## In vacancy close to the interface between Al2O3 and the cation-terminated (001) surface of In0.5Ga0.5As, 9.3 Å into the In0.5Ga0.5As from interface 2, the lower cation-terminated (001) face of In0.5Ga0.5As against Al2O3, at a site bonded to 4 As
HSE06 hybrid DFT results
remark: one site in one model; one charge is only metastable; the defect moves or rebonds away from this site; this method missed its lab check
E(+2/+1) − EV, with EV of In0.5Ga0.5As: -0.19 eV
Ec − E(+2/+1), In0.5Ga0.5As: 0.71 eV
(+2/+1) charge transition level above the a-Al2O3 VBM: 1.68 eV
trap depth below the conduction band of amorphous Al2O3, +2/+1 transition: 3.75 eV